r²SCAN run on Cr2MoSi [Ama2] finished: electronic DOS in a window of about ±0.4 eV centered on the Fermi energy = 0.630 states/eV per atom, maximum phonon frequency at Γ (simulation cell) = 406.4 cm⁻¹
HSE run on GaPt2CaSr [C2] finished: electronic DOS in a window of about ±0.4 eV centered on the Fermi energy = 0.332 states/eV per atom, maximum phonon frequency at Γ (simulation cell) = 218.7 cm⁻¹
r²SCAN run on HfY2N3 [C2/m] finished: electronic DOS in a window of about ±0.4 eV centered on the Fermi energy = 0.177 states/eV per atom
WC run on GaInW2O8 [Imm2], pressure: 6 GPa finished: electronic DOS in a window of about ±0.4 eV centered on the Fermi energy = 0.439 states/eV per atom
BEEF-vdW run on PtZnYGe2 [F222] finished: electronic DOS in a window of about ±0.4 eV centered on the Fermi energy = 0.230 states/eV per atom
HSE run on La2Ca3 [C2/m] finished: electronic DOS in a window of about ±0.4 eV centered on the Fermi energy = 1.017 states/eV per atom
HSE run on Zn2PdTi [Imm2] finished: electronic DOS in a window of about ±0.4 eV centered on the Fermi energy = 0.384 states/eV per atom
rVV10 run on ZrSe [P4/nmm] finished: electronic DOS in a window of about ±0.4 eV centered on the Fermi energy = 0.608 states/eV per atom, maximum phonon frequency at Γ (simulation cell) = 224.2 cm⁻¹
rev-vdW-DF2 run on Pb5SnPt6 [R32] finished: electronic DOS in a window of about ±0.4 eV centered on the Fermi energy = 0.480 states/eV per atom
LDA run on Ni3CoMn [Cm] finished: electronic DOS in a window of about ±0.4 eV centered on the Fermi energy = 1.565 states/eV per atom, spin polarization ratio near the Fermi energy = -6.37 %, highest spin moment of any atom = 2.564 μB
vdW-DF-cx run on AlCo3Y2 [R-3m] finished: electronic DOS in a window of about ±0.4 eV centered on the Fermi energy = 1.198 states/eV per atom
SCAN run on Sn3AlRu4 [Im-3m] finished: electronic DOS in a window of about ±0.4 eV centered on the Fermi energy = 0.225 states/eV per atom